DFT results

* Na2AgAuF4 (Pm): PET-MAD-S 1.6 (machine-learned potential) (remark: doubtful: the cell and its end members may not have kept one structure) ΔE_mix vs. P21/m NaAgF2 and P21/m NaAuF2 17.89 meV atom⁻¹